First-principles data

We ran optB88-vdW on LaMgPtGe2 (No. 119) and found that its volume is 20.5 Å³/atom.
When HfZr2Rh6Ga3 (No. 71) (at p = 7.5 GPa) is calculated with SevenNet-0 (machine-learned potential), the volume is 15.3 Å³/atom.
When ZrTe2 (No. 166) (+1% (0001) biaxial strain) is calculated with DFT (LDA), the volume is 29.5 Å³/atom.
We ran DFT-r2SCAN on ScAlN2 (No. 12) and found that its volume is 10.0 Å³/atom.